DFT results

CuInTeS [#1]; r2SCAN; enthalpy of formation -0.45 eV/atom
YAuCuIn [#216]; r2SCAN; enthalpy of formation -0.56 eV/atom
Cs$_2$AgCoI$_6$ [#164]; PBEsol; enthalpy of formation -0.86 eV/atom
RuAsSe [P21]; HSE06 (remark: doubtful: it includes the strain energy of another functional's geometry); enthalpy of formation -0.63 eV/atom
Y$_3$ScAl$_2$N$_6$ [#12]; r2SCAN; enthalpy of formation -1.58 eV/atom
ordered Sn$_{0.125}$Ge$_{0.625}$Si$_{0.25}$ [#82]; revTPSS (remark: doubtful: it includes the strain energy of another functional's geometry); enthalpy of formation 0.03 eV/atom
Pt$_3$TeSe$_2$S$_3$ [#8]; PET-OMat-S (machine-learned potential) (remark: doubtful: it includes the strain energy of another functional's geometry); enthalpy of formation -0.36 eV/atom
Tl$_5$AgO$_2$S [#123]; MACE-MPA-0 (machine-learned potential); enthalpy of formation -0.31 eV/atom
LuAlLa$_6$O$_2$ [#51]; r2SCAN+D3(BJ); enthalpy of formation -1.34 eV/atom
Hf10Zn4AlGa [Cmmm]; PBEsol (remark: doubtful: it relaxed to a cell whose proportions differ from the given one's by over 8%); enthalpy of formation -0.23 eV/atom
Ge$_5$Si [#11]; PBEsol; enthalpy of formation 0.01 eV/atom
YAgHfS$_4$ [#74]; PET-OMat-S (machine-learned potential); enthalpy of formation -1.47 eV/atom
La$_2$Zn$_2$SiGe [#12]; rev-vdW-DF2 (remark: doubtful: it includes the strain energy of another functional's geometry); enthalpy of formation -0.69 eV/atom
CrMn$_2$Ga [#123]; PBEsol (remark: doubtful); enthalpy of formation -0.07 eV/atom
Cs$_2$SiH$_2$F$_4$ [#12]; r2SCAN-L (remark: doubtful: it includes the strain energy of another functional's geometry); enthalpy of formation -2.25 eV/atom
Cd$_4$AsSe$_2$I [#121]; PET-OMat-S+D3(BJ) (machine-learned potential); enthalpy of formation -0.42 eV/atom
Cu2ZnHfS4 [P-42m]; SevenNet-0 (machine-learned potential); enthalpy of formation -0.78 eV/atom
Zr2NbCN2 [P-3m1]; HSE06 (remark: doubtful: it includes the strain energy of another functional's geometry); enthalpy of formation -1.32 eV/atom
Nb$_3$WMo$_8$ [#71]; MACE-MPA-0 (machine-learned potential); enthalpy of formation -0.09 eV/atom
Pd$_3$C [#182]; HSE06 (remark: doubtful: it includes the strain energy of another functional's geometry); enthalpy of formation 0.09 eV/atom
Hg$_2$SnGeAs$_4$ [#82]; r2SCAN; enthalpy of formation -0.02 eV/atom
Ti$_3$MnCr$_4$ [#229]; LDA (remark: doubtful: it includes the strain energy of another functional's geometry); enthalpy of formation 0.04 eV/atom
TlBr (thallium bromide) [#63], nanosheet, thickness 1 layer; rev-vdW-DF2; enthalpy of formation -0.92 eV/atom
RhNiCuGa [#216]; MACE-MPA-0 (machine-learned potential); enthalpy of formation -0.33 eV/atom
Y$_2$ZrIr$_3$ [#194]; PBEsol; enthalpy of formation -0.83 eV/atom
MnP-type WP [Pnma]; PBEsol; enthalpy of formation -0.47 eV/atom
La$_2$Pd$_6$Zn [#164]; HSE06 (remark: doubtful: it includes the strain energy of another functional's geometry); enthalpy of formation -0.95 eV/atom
La3Rh2NiSn3 [P-62m]; PET-OMat-S (machine-learned potential); enthalpy of formation -0.82 eV/atom
ZrTa4Nb3N8 [P3m1]; OFR2; enthalpy of formation -1.40 eV/atom
Sc$_2$GaAlO$_6$ [#148]; HSE06; enthalpy of formation -3.07 eV/atom
CaMgAl [#189]; WC (remark: doubtful: it includes the strain energy of another functional's geometry); enthalpy of formation -0.20 eV/atom
Ni7Ge2Si [I4/mmm]; r2SCAN; enthalpy of formation -0.25 eV/atom